First-principles data

According to DFT (LDA), neutral V_{Nb} in Nb₂TiGe₂ (No. 127) (30-atom supercell, referenced to the pure elements) (remark: doubtful: it includes the strain energy of another functional's geometry) has a defect formation energy of 2.76 eV. According to DFT-HSE06, neutral C_{N} in Al₄CN₂O (No. 121) (40-atom supercell, referenced to the pure elements) (remark: doubtful: it includes the strain energy of another functional's geometry) has a defect formation energy of 4.53 eV. According to MACE-MPA-0 (machine-learned potential), a neutral Te-on-Sr antisite (next to 2 Bi and 4 Te) in Sr4BiTe3 (Pm-3m) (32-atom cell, from the pure elements) has a defect formation energy of 3.55 eV. At the r2SCAN+D3(BJ) level, neutral V_{Hf} (12-fold site) in ZrHfS₃Te (No. 10) (24-atom supercell, referenced to the pure elements) (remark: doubtful: it includes the strain energy of another functional's geometry) shows a defect formation energy of 5.98 eV.